1. C in Fd-3m, No. 227, stretched along [100] with all other stress components relaxed to a constant 8 GPa hydrostatic pressure, stress and strain in excess of their hydrostatic values: r²SCAN spacing of the C-C neighbours stretched most by the load at 0% strain in tension 1.532 angstrom, spacing of the C-C neighbours stretched most by the load at 1% strain in tension 1.536 angstrom, spacing of the C-C neighbours stretched most by the load at 2.5% strain in tension 1.543 angstrom, spacing of the C-C neighbours stretched most by the load at 5% strain in tension 1.554 angstrom, spacing of the C-C neighbours stretched most by the load at 7.5% strain in tension 1.566 angstrom, spacing of the C-C neighbours stretched most by the load at 10% strain in tension 1.579 angstrom